Computed values

Within PET-OMat-S (machine-learned potential), rhombohedral InCdSbSe (R3m) is found to have a Voigt–Reuss–Hill shear modulus of 16.80 GPa, an E_Hill of 43.83 GPa, an elastic stiffness coefficient c11 of 63.95 GPa, an elastic stiffness coefficient c12 of 25.67 GPa, an elastic stiffness coefficient c13 of 21.71 GPa and an elastic stiffness coefficient c33 of 69.91 GPa.
Within PET-MAD-S 1.6 (machine-learned potential), BaSrMgZnN (Pmmm) (1 + 1 superlattice) is found to have a Voigt–Reuss–Hill shear modulus of 27.10 GPa, an E_Hill of 66.62 GPa, a highest Γ-point phonon frequency of the simulation cell of 589.2 cm⁻¹, a polycrystalline Poisson's ratio ν (Hill average) of 0.229, an isotropic aggregate VP of 4.276 km s⁻¹ and a transverse sound velocity vt of the polycrystalline aggregate of 2.534 km s⁻¹.
Within MACE-MPA-0 (machine-learned potential), monoclinic Sn2Pd3Ni3 (P21/m) (2 + 2 superlattice) is found to have a Voigt–Reuss–Hill shear modulus of 32.53 GPa, an E_Hill of 90.76 GPa, a polycrystalline Poisson's ratio ν (Hill average) of 0.395, an isotropic aggregate VP of 4.279 km s⁻¹, a transverse sound velocity vt of the polycrystalline aggregate of 1.781 km s⁻¹ and an elastic Debye temperature θD of 244.1 K.
tetragonal Mn2V (I4/mmm) was studied in PET-OMat-S (machine-learned potential), where its Voigt–Reuss–Hill shear modulus equals 99.48 GPa, its E_Hill equals 254.4 GPa, its elastic stiffness coefficient c11 equals 336.2 GPa, its elastic stiffness coefficient c12 equals 123.2 GPa, its elastic stiffness coefficient c13 equals 114.7 GPa and its elastic stiffness coefficient c33 equals 346.4 GPa.
SnSiC (I-4m2) was studied in PET-OMat-S (machine-learned potential), where its Voigt–Reuss–Hill shear modulus equals 34.56 GPa, its E_Hill equals 92.67 GPa, its elastic stiffness coefficient c11 equals 141.4 GPa, its elastic stiffness coefficient c12 equals 52.27 GPa, its elastic stiffness coefficient c13 equals 87.17 GPa and its elastic stiffness coefficient c33 equals 151.3 GPa.
Within PET-OMAD-S (machine-learned potential), trigonal Pb3Ir2 (P-3m1) is found to have a Voigt–Reuss–Hill shear modulus of 23.81 GPa, an E_Hill of 66.51 GPa, an elastic stiffness coefficient c11 of 141.2 GPa, an elastic stiffness coefficient c12 of 96.00 GPa, an elastic stiffness coefficient c13 of 98.69 GPa and an elastic stiffness coefficient c33 of 109.1 GPa.
Within MACE-MPA-0 (machine-learned potential), cubic antiperovskite Sr3SiO (Pm-3m) is found to have a Voigt–Reuss–Hill shear modulus of 35.58 GPa, an E_Hill of 84.51 GPa, an elastic stiffness coefficient c11 of 90.25 GPa, an elastic stiffness coefficient c12 of 22.48 GPa, an elastic stiffness coefficient c44 of 36.76 GPa and a highest Γ-point phonon frequency of the simulation cell of 249.7 cm⁻¹.
ZrCd6 (Fm-3m) was studied in PET-MAD-S 1.6 (machine-learned potential), where its Voigt–Reuss–Hill shear modulus equals 15.54 GPa, its E_Hill equals 42.29 GPa, its elastic stiffness coefficient c11 equals 66.62 GPa, its elastic stiffness coefficient c12 equals 42.88 GPa, its elastic stiffness coefficient c44 equals 18.60 GPa and its highest Γ-point phonon frequency of the simulation cell equals 172.2 cm⁻¹.
Within rigid-ion Morse (force field), monoclinic Mg2SiGeO6 (C2/m) (1 + 1 superlattice) is found to have a Voigt–Reuss–Hill shear modulus of 72.03 GPa, an E_Hill of 193.3 GPa, a highest Γ-point phonon frequency of the simulation cell of 877.2 cm⁻¹, a polycrystalline Poisson's ratio ν (Hill average) of 0.342, an isotropic aggregate VP of 8.155 km s⁻¹ and a transverse sound velocity vt of the polycrystalline aggregate of 4.000 km s⁻¹.
tetragonal ZnCo4Fe2Si (P4/mmm) (1 + 1 superlattice) was studied in DFT-PBEsol, where its Voigt–Reuss–Hill shear modulus equals 102.5 GPa, its E_Hill equals 267.3 GPa, its polycrystalline Poisson's ratio ν (Hill average) equals 0.304, its isotropic aggregate VP equals 6.563 km s⁻¹, its transverse sound velocity vt of the polycrystalline aggregate equals 3.486 km s⁻¹ and its elastic Debye temperature θD equals 523.9 K.
Ba2Cu2BiAs (P-3m1) (2 + 2 superlattice) was studied in PET-MAD-S 1.6 (machine-learned potential), where its Voigt–Reuss–Hill shear modulus equals 28.21 GPa, its E_Hill equals 71.29 GPa, its polycrystalline Poisson's ratio ν (Hill average) equals 0.264, its isotropic aggregate VP equals 3.601 km s⁻¹, its transverse sound velocity vt of the polycrystalline aggregate equals 2.040 km s⁻¹ and its elastic Debye temperature θD equals 222.4 K.
Within PET-MAD-S 1.6 (machine-learned potential), ZrTl3Cd3 (R3m) (2 + 2 superlattice) is found to have a Voigt–Reuss–Hill shear modulus of 25.58 GPa, an E_Hill of 65.56 GPa, a polycrystalline Poisson's ratio ν (Hill average) of 0.282, an isotropic aggregate VP of 2.943 km s⁻¹, a transverse sound velocity vt of the polycrystalline aggregate of 1.623 km s⁻¹ and an elastic Debye temperature θD of 183.1 K.
Within MACE-MPA-0 (machine-learned potential), orthorhombic NiCr2B2 (Immm) is found to have a Voigt–Reuss–Hill shear modulus of 169.3 GPa, an E_Hill of 421.4 GPa, a highest Γ-point phonon frequency of the simulation cell of 819.9 cm⁻¹, a polycrystalline Poisson's ratio ν (Hill average) of 0.245, an isotropic aggregate VP of 8.454 km s⁻¹ and a transverse sound velocity vt of the polycrystalline aggregate of 4.913 km s⁻¹.
monoclinic NiCo2Fe2Ir (P21) (2 + 2 superlattice) was studied in PET-OMat-S (machine-learned potential), where its Voigt–Reuss–Hill shear modulus equals 66.86 GPa, its E_Hill equals 172.4 GPa, its polycrystalline Poisson's ratio ν (Hill average) equals 0.289, its isotropic aggregate VP equals 4.478 km s⁻¹, its transverse sound velocity vt of the polycrystalline aggregate equals 2.438 km s⁻¹ and its elastic Debye temperature θD equals 355.4 K.
Within MACE-MPA-0 (machine-learned potential), Cr2Ir2CoNi (P-1) (2 + 2 superlattice) is found to have a Voigt–Reuss–Hill shear modulus of 125.0 GPa, an E_Hill of 320.8 GPa, a polycrystalline Poisson's ratio ν (Hill average) of 0.283, an isotropic aggregate VP of 5.481 km s⁻¹, a transverse sound velocity vt of the polycrystalline aggregate of 3.013 km s⁻¹ and an elastic Debye temperature θD of 434.6 K.
Within MACE-MPA-0 (machine-learned potential), triclinic AuAgLi2P4 (P1) (1 + 1 superlattice) is found to have a Voigt–Reuss–Hill shear modulus of 17.05 GPa, an E_Hill of 45.94 GPa, a highest Γ-point phonon frequency of the simulation cell of 361.5 cm⁻¹, a polycrystalline Poisson's ratio ν (Hill average) of 0.347, an isotropic aggregate VP of 3.770 km s⁻¹ and a transverse sound velocity vt of the polycrystalline aggregate of 1.823 km s⁻¹.
tetragonal Cu3CoCd4 (P4/mmm) was studied in PET-OMat-S (machine-learned potential), where its Voigt–Reuss–Hill shear modulus equals 25.39 GPa, its E_Hill equals 69.59 GPa, its elastic stiffness coefficient c11 equals 146.8 GPa, its elastic stiffness coefficient c12 equals 33.51 GPa, its elastic stiffness coefficient c13 equals 87.06 GPa and its elastic stiffness coefficient c33 equals 96.68 GPa.
Within SevenNet-l3i5 (machine-learned potential), tetragonal Ga4YNdSb2 (P4/mmm) (1 + 1 superlattice) is found to have a Voigt–Reuss–Hill shear modulus of 14.32 GPa, an E_Hill of 39.56 GPa, an elastic stiffness coefficient c11 of 73.15 GPa, an elastic stiffness coefficient c12 of 52.71 GPa, an elastic stiffness coefficient c13 of 46.21 GPa and an elastic stiffness coefficient c33 of 64.75 GPa.
Within DFT-HSE06, trigonal Bi2O3 (P-3m1) is found to have a Voigt–Reuss–Hill shear modulus of 28.04 GPa, an E_Hill of 78.52 GPa, an elastic stiffness coefficient c11 of 198.9 GPa, an elastic stiffness coefficient c12 of 124.9 GPa, an elastic stiffness coefficient c13 of 100.3 GPa and an elastic stiffness coefficient c33 of 152.1 GPa. When Bi2O3 (β (tetragonal)) is measured, the Young's modulus is 90 GPa (490 nm film on fused quartz, (021) oriented, nanoindentation).
Within MACE-MPA-0 (machine-learned potential), orthorhombic NbGeO4 (Cmmm) (1 + 1 superlattice) is found to have a Voigt–Reuss–Hill shear modulus of 93.22 GPa, an E_Hill of 240.4 GPa, a highest Γ-point phonon frequency of the simulation cell of 609.4 cm⁻¹, a polycrystalline Poisson's ratio ν (Hill average) of 0.289, an isotropic aggregate VP of 7.425 km s⁻¹ and a transverse sound velocity vt of the polycrystalline aggregate of 4.043 km s⁻¹.
ZrTiAl6 (P4/nmm) (2 + 2 superlattice) was studied in PET-OMat-S (machine-learned potential), where its Voigt–Reuss–Hill shear modulus equals 74.25 GPa, its E_Hill equals 179.2 GPa, its polycrystalline Poisson's ratio ν (Hill average) equals 0.207, its isotropic aggregate VP equals 7.313 km s⁻¹, its transverse sound velocity vt of the polycrystalline aggregate equals 4.445 km s⁻¹ and its elastic Debye temperature θD equals 572.9 K.
Within EAM (force field), trigonal AuPtAg4 (P-3m1) (1 + 1 superlattice) is found to have a Voigt–Reuss–Hill shear modulus of 37.85 GPa, an E_Hill of 103.4 GPa, an elastic stiffness coefficient c11 of 213.7 GPa, an elastic stiffness coefficient c12 of 116.6 GPa, an elastic stiffness coefficient c13 of 85.66 GPa and an elastic stiffness coefficient c33 of 168.0 GPa.
tetragonal ordered HgSe0.5S0.5 (P-4m2) (2 + 2 superlattice) was studied in DFT-r2SCAN, where its Voigt–Reuss–Hill shear modulus equals 13.84 GPa, its E_Hill equals 38.24 GPa, its polycrystalline Poisson's ratio ν (Hill average) equals 0.382, its isotropic aggregate VP equals 3.079 km s⁻¹, its transverse sound velocity vt of the polycrystalline aggregate equals 1.347 km s⁻¹ and its elastic Debye temperature θD equals 149.3 K.
Hf4GaSn (P4/mcc) (1 + 1 superlattice) was studied in PET-MAD-S 1.6 (machine-learned potential), where its Voigt–Reuss–Hill shear modulus equals 58.45 GPa, its E_Hill equals 148.2 GPa, its polycrystalline Poisson's ratio ν (Hill average) equals 0.268, its isotropic aggregate VP equals 3.930 km s⁻¹, its transverse sound velocity vt of the polycrystalline aggregate equals 2.213 km s⁻¹ and its elastic Debye temperature θD equals 266.0 K.